Calculated properties

When Zr-doped GaN (P63mc, 6.25% of Ga sites substituted, 2.7×10²¹ cm⁻³) (neutral dopants in a periodic supercell, undoped r2SCAN lattice parameters, without SOC) is calculated with HSE06 on r2SCAN geometries (remark: not checked against measurements; dopant states pin the Fermi level, so the carrier count is an estimate), the mean energy of the second-lowest minority-spin zirconium d level in the conduction band above the valence band maximum is 6.01 eV, the energy of the bottom of the second-lowest minority-spin zirconium d level in the conduction band above the valence-band maximum is 5.77 eV, the E_max of the second-lowest minority-spin Zr d level in the CB, referenced to the valence band maximum is 6.39 eV, the filling of the second minority-spin Zr d level counted up from the lowest, in the conduction band is 0.0 % and the Zr site share of the second-lowest spin-minority Zr d resonance in the conduction band is 50 %.